Calculated properties

[DFT (r2SCAN)] Sr4FeRuO8 (P4/mmm) (remark: the magnetic order is undecided): net magnetic moment μ = 0.43 μB per atom
[hybrid DFT (HSE06)] Al3BC2 (P-3m1): net magnetic moment μ = 0.00 μB per atom
[DFT-PBE] RbCr2O4 (P2_1/m): net magnetic moment μ = 0.71 μB per atom
[r²SCAN+U] BaCoFe3O7 (P1): net magnetic moment μ = 0.00 μB per atom
[DFT (r2SCAN)] CaPt2Ge2 (I4/mmm): net magnetic moment μ = 0.00 μB per atom
[r²SCAN+rVV10] SrZn2P2 (P-3m1): net magnetic moment μ = 0.00 μB per atom
[r²SCAN+rVV10] KZnAs (P2_13): net magnetic moment μ = 0.00 μB per atom
[DFT (r2SCAN)] Co4NiZn (Amm2): net magnetic moment μ = 1.31 μB per atom
[r²SCAN+U] MnTaO3F (P4_1): net magnetic moment μ = 0.00 μB per atom
[DFT-PBE] Ni9Ga (Amm2): net magnetic moment μ = 0.42 μB per atom
[DFT-PBE] B7PO12 (P1): net magnetic moment μ = 0.00 μB per atom
[DFT (r2SCAN)] Bi5Se2S3I5 (Cm): net magnetic moment μ = 0.00 μB per atom